InGa4AlNP5 (Cm) was studied in LDA (remark: doubtful: the gap is so narrow that the bands may be crossed or inverted), where its calculated band gap equals 0.11 eV. triclinic GaPOS3 (P1) was studied in B3PW91, where its calculated band gap equals 4.51 eV. rutile molybdenum(IV) oxide (P42/mnm) was studied in MS-PBEl, where its calculated band gap equals 0.00 eV. Within LDA, tetragonal InSn7 (I-42m) is found to have a calculated band gap of 0.00 eV.